Cu2ScGaO4 (copper scandium gallium oxide) (P-3m1) | DFT-r2SCAN | average second-order on-site IFC of Cu atoms: 168 N/m | average second-order on-site IFC of Sc atoms: 290 N/m | average second-order on-site IFC of Ga atoms: 222 N/m | average second-order on-site IFC of O atoms: 230 N/m
Hf4Co7Ge6 (Im-3m) | DFT-r2SCAN | average second-order on-site IFC of Hf atoms: 168 N/m | average second-order on-site IFC of Co atoms: 167 N/m | average second-order on-site IFC of Ge atoms: 200 N/m
CuNiInF6 (copper nickel indium fluoride) (P-31c) | r²SCAN+U | average second-order on-site IFC of Cu atoms: 47 N/m | average second-order on-site IFC of Ni atoms: 228 N/m | average second-order on-site IFC of In atoms: 312 N/m | average second-order on-site IFC of F atoms: 103 N/m
BaAu2GeS4 (C222_1) | DFT-r2SCAN | average second-order on-site IFC of Ba atoms: 45 N/m | average second-order on-site IFC of Au atoms: 123 N/m | average second-order on-site IFC of Ge atoms: 240 N/m | average second-order on-site IFC of S atoms: 140 N/m
BaYMn2O5 (P4/nmm) | r²SCAN+U | average second-order on-site IFC of Ba atoms: 89 N/m | average second-order on-site IFC of Y atoms: 157 N/m | average second-order on-site IFC of Mn atoms: 264 N/m | average second-order on-site IFC of O atoms: 136 N/m
Sr2PdPtO6 (strontium palladium platinum oxide) (R-3) | DFT-r2SCAN | average second-order on-site IFC of Sr atoms: 129 N/m | average second-order on-site IFC of Pd atoms: 400 N/m | average second-order on-site IFC of Pt atoms: 499 N/m | average second-order on-site IFC of O atoms: 167 N/m
indium oxychloride (Pmmn) | r²SCAN+rVV10 | average second-order on-site IFC of In atoms: 239 N/m | average second-order on-site IFC of O atoms: 195 N/m | average second-order on-site IFC of Cl atoms: 82 N/m
Y2O3 (R-3c) | DFT-r2SCAN | average second-order on-site IFC of Y atoms: 241 N/m | average second-order on-site IFC of O atoms: 156 N/m
Gd3InN (gadolinium indium nitride) (Pm-3m) | DFT-r2SCAN | average second-order on-site IFC of Gd atoms: 106 N/m | average second-order on-site IFC of In atoms: 68 N/m | average second-order on-site IFC of N atoms: 101 N/m
Mn3As (manganese arsenide) (Cmcm) | DFT-r2SCAN | average second-order on-site IFC of Mn atoms: 93 N/m | average second-order on-site IFC of As atoms: 127 N/m
Ba2Hf3S8 (barium hafnium sulfide) (C2/m) | r²SCAN+rVV10 | average second-order on-site IFC of Ba atoms: 80 N/m | average second-order on-site IFC of Hf atoms: 181 N/m | average second-order on-site IFC of S atoms: 120 N/m
SrMnOSe (P21/m) | DFT-r2SCAN | average second-order on-site IFC of Sr atoms: 107 N/m | average second-order on-site IFC of Mn atoms: 147 N/m | average second-order on-site IFC of O atoms: 159 N/m | average second-order on-site IFC of Se atoms: 89 N/m